Calculated properties

Within DFT (r2SCAN), Si at the Σ5 symmetric tilt grain boundary with [001] tilt axis and (310) GB plane in bcc Mo (1 solute atom per 0.78 nm²) (remark: this method missed its lab check) is found to have an impurity segregation energy from substitutional solution in bulk molybdenum, energetically most favourable site (negative if bound) of -0.58 eV.